Simulation summary

Compound  System  Method  Remark  ΔΔE_ads vs. clean surface (positive = weaker binding) [eV]
RuO(EtCp) adsorbed on Ru(10-15) precovered with 11.8 O per nm²  cell cross-section 1.35 nm^2  rev-vdW-DF2  this method missed its lab check on clean surfaces; the layer rearranges into a higher form than its reference, and a lower one may exist; an adsorbate's ring lies on the surface, and has nearly left its metal; the search may have missed a lower arrangement of the layer; it binds differently on the clean surface  2.84
Ir(CH2CHCH2)(CO)3* on O-precovered Ir(111), 7.4 O nm⁻²  cell cross-section 1.61 nm^2  RPBE//rev-vdW-DF2  the same calculation in rev-vdW-DF2 missed its lab check on clean surfaces; a ligand is bound by another atom than usual; an adsorbed state may be short-lived; a bond is so stretched that an adsorbate may be little more than its pieces; it may split as it lands  1.61